Simulation summary

Task: estimate the r²SCAN+rVV10 result for Ag2Pa (0001) (space group No. 191).
Answer: surface energy per unit area 1.83 J/m2

Q: What does r²SCAN give for OsBaB (space group No. 129)?
A: The calculated bandgap energy is 0.00 eV.

Q: What does HSE06 with spin-orbit coupling give for Bi2CaBa2 (space group No. 36)?
A: The calculated bandgap energy is 0.95 eV.

Q: What does r²SCAN give for Mg3La4O9 (space group No. 9)?
A: The modulus of elasticity in shear is 42 GPa and the Young's modulus (Y) is 111 GPa.